Computed values

[HSE06 on r2SCAN geometries] amorphous InGaZnO4, O atom (bonded to 2 In and 1 Zn; 3.60 Å from the defect) at interstitial H (charge -1; as a hydroxyl; nearest metals Zn at 2.2 Å, Zn at 2.4 Å, In at 2.8 Å, Ga at 2.9 Å and Zn at 3.1 Å) (remark: such values missed their lab check; a learned potential made the glass; metals trap two of the electrons, and in HSE06 such forms are almost never as stable as charge +1; includes a lasting rearrangement of the glass): C_Q(¹⁷O) = 4.57 MHz